r²SCAN run on Ca2La3NpN6 in P-1, 237Np Mössbauer spectrum finished: Np IS vs. NpAl2 = -28 mm/s
r²SCAN run on barium lutetium neptunium oxide Ba2LuNpO6 in Fm-3m, 237Np Mössbauer spectrum finished: Np IS vs. NpAl2 = -40 mm/s
r²SCAN run on strontium scandium neptunium oxide SrScNpO6 in P-31c, 237Np Mössbauer spectrum finished: Np IS vs. NpAl2 = -82 mm/s, nuclear quadrupole coupling constant of neptunium = 54.76 mm/s, Vzz at the Np nucleus = 28.0 ×10²¹ V/m², Np quadrupolar asymmetry parameter ηQ = 0.00
r²SCAN run on thallium indium neptunium bromide Tl2InNpBr8 in P2/m, 237Np Mössbauer spectrum finished: Np IS vs. NpAl2 = 30 mm/s
r²SCAN run on thallium neptunium tungsten oxide Tl2NpW3O12 in R-3m, 237Np Mössbauer spectrum finished: Np IS vs. NpAl2 = -11 mm/s
r²SCAN run on thallium yttrium neptunium oxide Tl2YNpO6 in Fm-3m, 237Np Mössbauer spectrum finished: Np IS vs. NpAl2 = -83 mm/s, nuclear quadrupole coupling constant of neptunium = 0.00 mm/s
r²SCAN run on TlAgNpCl6 in P-31c, 237Np Mössbauer spectrum finished: Np IS vs. NpAl2 = -4 mm/s
r²SCAN run on silver neptunium chloride Ag6NpCl12 in R-3, 237Np Mössbauer spectrum finished: Np IS vs. NpAl2 = -4 mm/s
r²SCAN run on LiNpBr5 in C2/c, 237Np Mössbauer spectrum finished: Np IS vs. NpAl2 = 0.00 mm/s
r²SCAN run on yttrium neptunium plutonium nitride Y3NpPu2N6 in C2/m, 237Np Mössbauer spectrum finished: Np IS vs. NpAl2 = -5 mm/s
r²SCAN run on cesium thallium neptunium bromide CsTlNpBr6 in P-31c, 237Np Mössbauer spectrum finished: Np IS vs. NpAl2 = -2 mm/s
r2SCAN+rVV10 run on potassium uranium neptunium sulfide K2U2NpS6 in C2/m, 237Np Mössbauer spectrum finished: Np IS vs. NpAl2 = 19 mm/s
r2SCAN+rVV10 run on potassium sodium neptunium sulfide K2Na2NpS4 in C2/m, 237Np Mössbauer spectrum finished: Np IS vs. NpAl2 = -2 mm/s
r²SCAN run on sodium lithium neptunium oxide Na3Li2NpO6 in C2/m, 237Np Mössbauer spectrum finished: Np IS vs. NpAl2 = -84 mm/s, nuclear quadrupole coupling constant of neptunium = 28.38 mm/s, Vzz at the Np nucleus = 14.5 ×10²¹ V/m², Np quadrupolar asymmetry parameter ηQ = 0.48
r²SCAN run on Na4NpO4(OH)3·2H2O in P-1, 237Np Mössbauer spectrum finished: Np IS vs. NpAl2 = -80 mm/s, nuclear quadrupole coupling constant of neptunium = -134.73 mm/s, Vzz at the Np nucleus = -68.9 ×10²¹ V/m², Np quadrupolar asymmetry parameter ηQ = 0.47
r2SCAN+rVV10 run on rubidium neptunium tin telluride RbNpSnTe3 in P21/m, 237Np Mössbauer spectrum finished: Np IS vs. NpAl2 = 24 mm/s
r²SCAN run on radium gadolinium neptunium oxide Ra2GdNpO6 in Fm-3m, 237Np Mössbauer spectrum finished: Np IS vs. NpAl2 = -40 mm/s
r²SCAN run on In2NpSbO8 in Cmmm, 237Np Mössbauer spectrum finished: Np IS vs. NpAl2 = -34 mm/s
r²SCAN run on silver neptunium oxide Ag2NpO4 in C2/m, 237Np Mössbauer spectrum finished: Np IS vs. NpAl2 = -52 mm/s
r2SCAN+rVV10 run on rubidium actinium neptunium telluride Rb2AcNpTe4 in P2/m, 237Np Mössbauer spectrum finished: Np IS vs. NpAl2 = 26 mm/s
r2SCAN+rVV10 run on bismuth neptunium bromide BiNpBr6 in C2/m, 237Np Mössbauer spectrum finished: Np IS vs. NpAl2 = 28 mm/s
r2SCAN+rVV10 run on thallium copper neptunium bromide TlCuNpBr6 in P-31c, 237Np Mössbauer spectrum finished: Np IS vs. NpAl2 = 0.00 mm/s
r2SCAN+rVV10 run on CsCdNpSe3 in Cmcm, 237Np Mössbauer spectrum finished: Np IS vs. NpAl2 = 25 mm/s
r²SCAN run on strontium gold neptunium sulfide Sr2AuNpS5 in Cmc21, 237Np Mössbauer spectrum finished: Np IS vs. NpAl2 = -3 mm/s
r²SCAN run on calcium nickel neptunium oxide CaNiNpO6 in C2/c, 237Np Mössbauer spectrum finished: Np IS vs. NpAl2 = -82 mm/s
r2SCAN+rVV10 run on NpS2Br2 in C2/m, 237Np Mössbauer spectrum finished: Np IS vs. NpAl2 = 6 mm/s
r²SCAN run on strontium copper neptunium sulfide Sr2Cu2NpS5 in C2/m, 237Np Mössbauer spectrum finished: Np IS vs. NpAl2 = 2 mm/s
r²SCAN run on LaNpO4(OH)2 in P-1, 237Np Mössbauer spectrum finished: Np IS vs. NpAl2 = -80 mm/s, nuclear quadrupole coupling constant of neptunium = -127.72 mm/s, Vzz at the Np nucleus = -65.3 ×10²¹ V/m², Np quadrupolar asymmetry parameter ηQ = 0.37
r2SCAN+rVV10 run on potassium actinium neptunium telluride K4Ac3NpTe8 in R-3m, 237Np Mössbauer spectrum finished: Np IS vs. NpAl2 = 27 mm/s
r²SCAN run on yttrium neptunium oxide Y2NpO6 in P42/mnm, 237Np Mössbauer spectrum finished: Np IS vs. NpAl2 = -61 mm/s
r²SCAN run on strontium silver neptunium bromide SrAg2NpBr8 in P-1, 237Np Mössbauer spectrum finished: Np IS vs. NpAl2 = -1 mm/s
r²SCAN run on sodium gallium neptunium sulfide Na3GaNp3S8 in R-3m, 237Np Mössbauer spectrum finished: Np IS vs. NpAl2 = 11 mm/s